Computed values

crystal, symmetry, system, theory, electron work function [eV], expt.
NiAl, -, "(110) film, about 14 Å thick, with Pt for the outermost Al", DFT-PBE, 5.16, -
CrB-type YGe, Cmcm, "(010) surface, 16.1 Å film", DFT-PBEsol, 2.57, -
TiGeSi, -, "(010) surface slab, roughly 8 angstroms thick, using the ordered phase's crystallographic axes, outermost germanium atoms replaced by carbon", DFT (LDA), 4.28, -
C49 ZrSi2(001) slab, -, 9.1 Å thick film, DFT-r2SCAN, 4.37, ZrSi2 (Cmcm): work function 3.95 eV